DFT results

compound; symmetry; case; theory; result
HfWIn4; F-43m; -; HSE03; density of states within about 0.2 eV of the Fermi level 0.743 states/eV per atom
Ta₂NbAsP₂; Amm2, #38; -; LDA (VWN); density of states within about 0.2 eV of the Fermi level 0.185 states/eV per atom
BaY₃; P4/mmm, #123; -; r2SCAN; "density of states within about 0.2 eV of the Fermi level 1.834 states/eV per atom; mean Fermi velocity 2.277 10⁵ m/s; Drude plasma energy (mean over directions) 3.130 eV; Drude plasma energy (in the basal plane) 3.482 eV; Drude plasma energy (along c) 2.268 eV; resistivity times mean free path, ρλ (mean over directions) 15.41 10⁻¹⁶ Ω m²"
MnCo; Pmma, #51; -; r2SCAN; "density of states within about 0.2 eV of the Fermi level 0.827 states/eV per atom; mean Fermi velocity 3.137 10⁵ m/s"
Ca₂LaAlN; P4/mmm, #123; -; MS0; density of states within about 0.2 eV of the Fermi level 0.683 states/eV per atom
NbZn₂Ga; P4/mmm, #123; -2.25% [100] uniaxial strain, lateral dimensions fixed; LAK; "density of states within about 0.2 eV of the Fermi level 0.188 states/eV per atom; mean Fermi velocity 8.273 10⁵ m/s"
HfRuTiSi₂; I-4m2, #119; in the HfRuNiSi₂ lattice; HSE06; density of states within about 0.2 eV of the Fermi level 0.420 states/eV per atom
MoPt2Ag; P4/mmm; -; HSE06; "density of states within about 0.2 eV of the Fermi level 0.389 states/eV per atom; mean Fermi velocity 6.651 10⁵ m/s; shear modulus (Hill average) 91.60 GPa; Young's modulus (Hill average) 238.8 GPa; elastic constant C11 379.6 GPa; elastic constant C12 94.76 GPa"